DFT results

4H-silicon carbide, iron at an interstitial site, polytype 4H, charge state 0, unpaired electrons: 2, defect conc. 1E20/cm³, directional avg. | r²SCAN + T-matrix and Boltzmann transport (remark: this method missed its lab check; leaves out scattering by the defect's spin or reorientation; rough, as an atom is too loosely held to be harmonic) | κ_L (300 K, massless defect, IFC perturbation only) 172 W/(m·K)